{"compound": "Al2In3NP4", "space_group": "Imm2", "method": "GFN1-xTB (tight binding)", "Debye temperature from elastic wave velocities [K]": 323.5}
{"compound": "InCsO2", "space_group": "R3m", "method": "PBEsol", "Debye temperature from elastic wave velocities [K]": 297.4}
{"compound": "RbCs2SbF6", "space_group": "R3", "method": "PET-MAD-S 1.6 (machine-learned potential)", "Debye temperature from elastic wave velocities [K]": 144.6}
{"compound": "MoSc2C2", "space_group": "C2/c", "method": "PBEsol", "Debye temperature from elastic wave velocities [K]": 624.5}
{"compound": "Mg4Te5O3", "space_group": "R3", "method": "PBEsol", "Debye temperature from elastic wave velocities [K]": 217.3}
{"compound": "ordered Sr0.8Ba0.2Te", "space_group": "I4/mmm", "method": "PBEsol", "Debye temperature from elastic wave velocities [K]": 201.2}
{"compound": "Sn2TiWS8", "space_group": "C2/m", "method": "PBEsol", "Debye temperature from elastic wave velocities [K]": 266.9}
{"compound": "MgZrPdCu", "space_group": "F-43m", "method": "PBEsol", "Debye temperature from elastic wave velocities [K]": 313.6}
{"compound": "Cr2NbC2N", "space_group": "Amm2", "method": "PBEsol", "Debye temperature from elastic wave velocities [K]": 887.4}
{"compound": "Ga2InBAs4", "space_group": "Pm", "method": "PBEsol", "Debye temperature from elastic wave velocities [K]": 329.0}
{"compound": "AlZn2AgTe4", "space_group": "I-42m", "method": "optPBE-vdW", "Debye temperature from elastic wave velocities [K]": 198.3}
{"compound": "HfSiC2", "space_group": "P6_3mc", "method": "PBEsol", "Debye temperature from elastic wave velocities [K]": 393.9}
{"compound": "Na3LiCl3Br", "space_group": "P4/mmm", "method": "MACE-MPA-0+D3(BJ) (machine-learned potential)", "Debye temperature from elastic wave velocities [K]": 308.5}
{"compound": "Ga5AlSb4As2", "space_group": "P3m1", "method": "HSE06", "Debye temperature from elastic wave velocities [K]": 283.1}
{"compound": "AlZnBa2", "space_group": "P4/mmm", "method": "HSE06", "Debye temperature from elastic wave velocities [K]": 196.2}
{"compound": "NaK2I3", "space_group": "Immm", "method": "PBEsol", "Debye temperature from elastic wave velocities [K]": 138.4}
{"compound": "ordered Mg0.5Cd0.5O", "space_group": "I-42d", "method": "PBEsol", "Debye temperature from elastic wave velocities [K]": 342.8}
{"compound": "Ti4B3C", "space_group": "Cm", "method": "SevenNet-l3i5 (machine-learned potential)", "Debye temperature from elastic wave velocities [K]": 818.7}
{"compound": "Ba2CuIrGe6", "space_group": "Amm2", "method": "PBEsol", "Debye temperature from elastic wave velocities [K]": 283.2}
{"compound": "FrScO2", "space_group": "P63/mmc", "method": "HSE06", "Debye temperature from elastic wave velocities [K]": 337.4}
{"compound": "MgBaO2", "space_group": "P4/mmm", "method": "PBEsol", "Debye temperature from elastic wave velocities [K]": 413.8}
{"compound": "Sn7Ge6Pb3", "space_group": "Pm", "method": "SevenNet-l3i5 (machine-learned potential)", "Debye temperature from elastic wave velocities [K]": 130.7}
{"compound": "Al2PtNb", "space_group": "P4/mmm", "method": "PBEsol", "Debye temperature from elastic wave velocities [K]": 326.1}
{"compound": "Ag4ScY", "space_group": "C2/m", "method": "HSE06", "Debye temperature from elastic wave velocities [K]": 269.2}